DFT results

We ran r2SCAN+rVV10 on a free-standing (111) film of 5 cation layers cut from polar orthorhombic (Pca21) Hf0.5Zr0.5O2 (polar axis c, Hf and Zr in alternate planes, with 4 × (O replaced by NH) on each face per 45 Å² cell) (remark: not checked against measurements; includes the effect of the field from its faces' net charge) and found that its excess energy per surface area (mean of both faces, relative to the crystal and free NH3 and H2O at 0 K) is 3.284 J/m², its energy relative to the bulk monoclinic (P21/c) phase and free NH3 and H2O at 0 K is 969.1 meV per cation and its energy change from the bare film (per O replaced by NH, taking up NH3 and giving off H2O, negative if favorable) is 1.149 eV. We ran one-shot HSE06 on r2SCAN+rVV10 orbitals and geometries on a free-standing (011) film of 8 cation layers cut from polar orthorhombic (Pca21) ZrO2 (polar axis c, with 2 × (O replaced by 2 F) on each face per 38 Å² cell) (remark: not checked against measurements; includes the effect of the field from its faces' net charge; it may have no barrier to the lower form; only metastable) and found that its excess energy per surface area (mean of both faces, relative to the crystal and free HF and H2O at 0 K) is -0.371 J/m² and its energy relative to the bulk monoclinic (P21/c) phase and free HF and H2O at 0 K is -47.2 meV per cation. We ran PBEsol in Quantum ESPRESSO on r2SCAN+rVV10 geometries on a free-standing HfO$_2$ slab (parent phase: tetragonal P42/nmc, orientation: (100), cation layers: 8) (indexing cell 3.6 × 3.6 × 5.2 Å, biaxial strain: +1.5%, adsorbates: none) (remark: not checked against measurements; the film left that phase as it relaxed, and what it became depends on the search) and found that its excess energy per surface area (mean of both faces, relative to the equally strained crystal) is 1.243 J/m².